Simulation summary

According to r²SCAN, L12 AlPt3 ((110) biaxial strain, ε∥ = +1.6%, ε⊥ = 0) has an avg. NN distance rNN of 2.751 Å, a shortest center-to-vertex distance in the Pt coordination polyhedron of 2.751 Å and a maximum first-shell Pt–neighbour separation r_max of 2.795 Å. According to r²SCAN, ordered In0.4Al0.6P (#160) (at the lattice parameters of Ga2Al3P5) has an avg. NN distance rNN of 2.324 Å and an average In-site bond length (4 nearest neighbors) of 2.437 Å. At the r²SCAN level, Au2Ta (#65) (at the lattice parameters of TaRh2) shows an avg. NN distance rNN of 2.729 Å and an average Au-site bond length (12 nearest neighbors) of 2.769 Å. At the GGA-PBEsol level, Co3Pd2Fe3 (P3m1) (on the lattice of Co3Pd2Ge3) shows an avg. NN distance rNN of 2.423 Å and a mean radius of the first coordination shell around the iron site of 2.618 Å. According to HSE, Cd2Nb2O7 (cadmium pyroniobate) (#12) (at the lattice parameters of Mg2Nb2O7) has an avg. NN distance rNN of 1.873 Å and an average Cd-site bond length (6 nearest neighbors) of 2.213 Å. According to r²SCAN, AgCu2In5 (#8) ((001) biaxial strain, ε∥ = -2.4%, ε⊥ = 0) has an avg. NN distance rNN of 2.772 Å, a shortest center-to-vertex distance in the Ag coordination polyhedron of 2.795 Å and a maximum first-shell Ag–neighbour separation r_max of 3.086 Å. At the r²SCAN level, wurtzite InN (P63mc) (+3.38% shear strain between [1-100] and [11-20]) shows an avg. NN distance rNN of 2.159 Å, a shortest center-to-vertex distance in the In coordination polyhedron of 2.159 Å and a maximum first-shell In–neighbour separation r_max of 2.171 Å. At the r2SCAN+D3(BJ) level, C4H12Ge (#62) (at the lattice parameters of C4H12Si) shows an avg. NN distance rNN of 1.140 Å and an average Ge-site bond length (4 nearest neighbors) of 1.951 Å. At the r²SCAN level, ordered CdCuP0.5As0.5 (#187) (at the lattice parameters of Ca2Cu2PAs) shows an avg. NN distance rNN of 2.591 Å and an average Cd-site bond length (12 nearest neighbors) of 3.084 Å. At the r²SCAN level, CoB (cobalt monoboride) (#62) ([100]–[010] shear strain: +1.5%) shows an avg. NN distance rNN of 1.950 Å, a shortest center-to-vertex distance in the Co coordination polyhedron of 2.065 Å and a maximum first-shell Co–neighbour separation r_max of 2.145 Å. At the HSE level, AsMgRb (#129) (at the lattice parameters of RbMgSb) shows an avg. NN distance rNN of 3.109 Å and an average As-site bond length (4 nearest neighbors) of 2.798 Å. According to r²SCAN, ordered Ta0.25Nb0.75P2 (#1) ((001) biaxial strain, ε∥ = +3.6%, ε⊥ = 0) has an avg. NN distance rNN of 2.507 Å, a shortest center-to-vertex distance in the Nb coordination polyhedron of 2.620 Å and a maximum first-shell Nb–neighbour separation r_max of 3.413 Å. At the r2SCAN+D3(BJ) level, C9H5N (P-1) (+3% biaxial strain in the (010) plane, other dimensions held) shows an avg. NN distance rNN of 1.147 Å, a shortest center-to-vertex distance in the H coordination polyhedron of 1.076 Å and a maximum first-shell H–neighbour separation r_max of 1.085 Å. According to r²SCAN, HfMn2As2 (I4/mmm) (on the lattice of HfMn2P2) has an avg. NN distance rNN of 2.334 Å and an average As-site bond length (5 nearest neighbors) of 2.207 Å. According to HSE, BiMoN3 (#40) (under uniaxial strain of +2% in the [100] direction, other dimensions fixed) has an avg. NN distance rNN of 1.937 Å, a shortest center-to-vertex distance in the N coordination polyhedron of 1.768 Å and a maximum first-shell N–neighbour separation r_max of 2.080 Å. According to r²SCAN, In3GaAs4 (I4/mmm) (+1.6% biaxial strain in the (001) plane, other dimensions held) has an avg. NN distance rNN of 2.749 Å, a shortest center-to-vertex distance in the Ga coordination polyhedron of 2.648 Å and a maximum first-shell Ga–neighbour separation r_max of 2.853 Å. At the r²SCAN level, Mo5Ta2 (#166) ((10-10) biaxial strain, ε∥ = +2%, ε⊥ = 0) shows an avg. NN distance rNN of 2.739 Å, a shortest center-to-vertex distance in the Ta coordination polyhedron of 2.765 Å and a maximum first-shell Ta–neighbour separation r_max of 3.233 Å. At the r²SCAN level, Mn4TaNbO9 (P3c1) (on the lattice of Mg4TaNbO9) shows an avg. NN distance rNN of 1.955 Å and an average Mn-site bond length (6 nearest neighbors) of 2.117 Å. At the r²SCAN level, ordered HfPtZn0.75Cd0.25 (#2) ((010) biaxial strain, ε∥ = +2.4%, ε⊥ = 0) shows an avg. NN distance rNN of 2.707 Å, a shortest center-to-vertex distance in the Zn coordination polyhedron of 2.624 Å and a maximum first-shell Zn–neighbour separation r_max of 3.359 Å. At the GGA-PBEsol level, AlNaSi (#129) ((001) biaxial strain, ε∥ = +2%, ε⊥ = 0) shows an avg. NN distance rNN of 2.768 Å, a shortest center-to-vertex distance in the Na coordination polyhedron of 3.142 Å and a maximum first-shell Na–neighbour separation r_max of 3.577 Å. According to r²SCAN, Au4Ge (I4/m) (on the lattice of Au4Sn) has an avg. NN distance rNN of 2.949 Å and an average Ge-site bond length (12 nearest neighbors) of 2.973 Å. At the rVV10 level, Ca2CrIO3 (#129) (at the lattice parameters of Ca2CrO3Br) shows an avg. NN distance rNN of 2.195 Å and an average I-site bond length (9 nearest neighbors) of 3.331 Å. At the rev-vdW-DF2 level, Lu2S3 (lutetium(III) sulfide) (#62) (at the lattice parameters of Sb2S3) shows an avg. NN distance rNN of 2.739 Å and a mean radius of the first coordination shell around the lutetium site of 2.781 Å. At the HSE level, CsIF6 (cesium hexafluoroiodate(V)) (#166) (remark: doubtful: two programs disagree under PBEsol) shows an avg. NN distance rNN of 2.156 Å and an average I-site bond length (6 nearest neighbors) of 1.978 Å. According to r²SCAN, Cu3Mo13 (#38) ([100]–[001] shear strain: +1.5%) has an avg. NN distance rNN of 2.636 Å, a shortest center-to-vertex distance in the Mo coordination polyhedron of 2.651 Å and a maximum first-shell Mo–neighbour separation r_max of 3.177 Å. At the GGA-PBEsol level, ordered HgS0.75Te0.25 (#6) (remark: doubtful) shows an avg. NN distance rNN of 2.571 Å and a c of 7.387 Å. At the HSE level, spinel nickel germanate (under uniaxial strain of +3% in the [110] direction, other dimensions fixed) shows an avg. NN distance rNN of 1.868 Å, a shortest center-to-vertex distance in the Ge coordination polyhedron of 1.785 Å and a maximum first-shell Ge–neighbour separation r_max of 1.791 Å. At the r²SCAN level, Ti2MoRh (Fm-3m) (on the lattice of Ti2MoCo) shows an avg. NN distance rNN of 2.643 Å and an average Rh-site bond length (8 nearest neighbors) of 2.643 Å. According to r²SCAN, Cr4Ta5 (#139) (at the lattice parameters of Ta5W4) has an avg. NN distance rNN of 2.733 Å and an average Cr-site bond length (8 nearest neighbors) of 2.752 Å. According to rVV10, SiS (silicon monosulfide) (#36) (under uniaxial strain of +2.25% in the [100] direction, other dimensions fixed) has an avg. NN distance rNN of 2.197 Å, a shortest center-to-vertex distance in the S coordination polyhedron of 2.197 Å and a maximum first-shell S–neighbour separation r_max of 2.197 Å. At the r²SCAN level, AlNb6Sb (#200) (at the lattice parameters of Nb6AlGa) shows an avg. NN distance rNN of 2.607 Å and an average Sb-site bond length (12 nearest neighbors) of 2.907 Å. According to HSE, Hg2Mg3SSe4 (R3m) (+2.4% uniaxial strain along [0001], other dimensions held) has an avg. NN distance rNN of 2.589 Å, a shortest center-to-vertex distance in the S coordination polyhedron of 2.478 Å and a maximum first-shell S–neighbour separation r_max of 2.600 Å.